Simulation summary

Compound; Case; Functional; Remark; Result
amorphous HfO2 with 6.7 OH per nm²; "reaction O-[C6H12BO2]* + HfCl4 → O-HfCl3* + [C6H12BO2]Cl at a full inhibitor layer of pinacolborane (bound by HBpin + H* → BC6H12O2* + H2; 3.3 per nm²), 1.19 nm² cell, gas at 10 Pa"; transition-state theory on optB88-vdW//r2SCAN+rVV10; "not checked against measurements; a surface atom is drawn up, over an unknown barrier; an unconfirmed saddle; includes a rearrangement of the surface; one patch of a glass that a learned potential made; other bonds change too; the top may be a constrained point on the way into the layer; with estimated vibrations"; "log10 of the net rate per site in s⁻¹, ignoring competing reactions (150 °C) -13.2; log10 of the net rate per site in s⁻¹, ignoring competing reactions (250 °C) -10.9; log10 of the net rate per site in s⁻¹, ignoring competing reactions (350 °C) -9.3"
(101) surface of α-cristobalite SiO2 at a coverage of 4.9 OCH3 nm⁻²; reaction OMe* + HfCl4 → Cl* + HfCl3(OMe), at a gas pressure of 10 Pa, in a 1.63 nm² simulation cell; transition-state theory on HSE06-D3(BJ)//r2SCAN+rVV10; r2SCAN+rVV10 missed its lab check on sticking probabilities; "log10 of the net rate per site in s⁻¹, ignoring competing reactions (150 °C) -7.0; log10 of the net rate per site in s⁻¹, ignoring competing reactions (250 °C) -6.0; log10 of the net rate per site in s⁻¹, ignoring competing reactions (350 °C) -5.3; log10 of the net rate per site in s⁻¹, ignoring competing reactions (450 °C) -4.8"
bare copper(111); "reaction Ru(EtCp)(dmpd) → C14H19Ru* + H* (by C-H scission; Ru(EtCp)(dmpd) = (2,4-dimethylpentadienyl)(ethylcyclopentadienyl)ruthenium) at a full inhibitor layer of aniline (bound by aniline → C6H6N* + ½ H2; 5.4 per nm²), less one molecule per cell,, at a gas pressure of 10 Pa, in a 1.48 nm² simulation cell"; transition-state theory on r2SCAN+rVV10; "not checked against measurements; a structure isn't fully relaxed; a surface atom is drawn up, over an unknown barrier; from a constrained structure, not a true saddle; the final products' energy is unknown; with estimated vibrations"; "log10 of the net rate per site in s⁻¹, ignoring competing reactions (150 °C) -32.7; log10 of the net rate per site in s⁻¹, ignoring competing reactions (250 °C) -26.7; log10 of the net rate per site in s⁻¹, ignoring competing reactions (350 °C) -22.5"
bare W(110); "reaction [C4H9S]* + Hf(OtBu)4 → OtBu* + [C4H9S]Hf(OtBu)3 (Hf(OtBu)4 = tetrakis(tert-butoxo)hafnium) at a full inhibitor layer of butanethiol (bound by BuSH → C4H9S* + ½ H2; 6.1 per nm²), less one molecule per cell,, 1.48 nm² cell, gas at 10 Pa"; transition-state theory on optB88-vdW//r2SCAN+rVV10; "not checked against measurements; from a constrained structure, not a true saddle; the final products' energy is unknown; the reference layer relaxed to a lower form; with estimated vibrations"; "log10 of the net rate per site in s⁻¹, ignoring competing reactions (150 °C) -92.5; log10 of the net rate per site in s⁻¹, ignoring competing reactions (250 °C) -76.2; log10 of the net rate per site in s⁻¹, ignoring competing reactions (350 °C) -65.1"
bare TiN(100) surface; "reaction [C4H9S]* + SiH3(NSi2H6) → NSi2H6* + [C4H9S]SiH3 at a full inhibitor layer of butanethiol (bound by BuSH → C4H9S* + ½ H2; 5.6 per nm²), less one molecule per cell,, at a gas pressure of 10 Pa, in a 1.78 nm² simulation cell"; transition-state theory on r2SCAN+rVV10; "not checked against measurements; a higher saddle may lie on the way; an unconfirmed saddle; its electronic state is in doubt; other bonds change too; the reference layer relaxed to a lower form; with estimated vibrations"; "log10 of the net rate per site in s⁻¹, ignoring competing reactions (150 °C) -22.0; log10 of the net rate per site in s⁻¹, ignoring competing reactions (250 °C) -18.5; log10 of the net rate per site in s⁻¹, ignoring competing reactions (350 °C) -16.1"
bare Ru(0001); "reaction [C6H15O3Si]* + HfCp2Me2 → Me* + [C6H15O3Si]Hf(C5H5)2Me* (HfCp2Me2 = bis(cyclopentadienyl)dimethylhafnium) at a full inhibitor layer of trimethoxy(propyl)silane (bound by Si(nPr)(OMe)3 → SiC6H15O3* + ½ H2; 1.9 per nm²), 1.57 nm² cell, gas at 10 Pa"; transition-state theory on rev-vdW-DF2//r2SCAN+rVV10; "not checked against measurements; an unconfirmed saddle; the product can fall back, so it assumes a further step that takes 1 s; with estimated vibrations"; "log10 of the net rate per site in s⁻¹, ignoring competing reactions (150 °C) -12.2; log10 of the net rate per site in s⁻¹, ignoring competing reactions (250 °C) -12.5; log10 of the net rate per site in s⁻¹, ignoring competing reactions (350 °C) -12.8"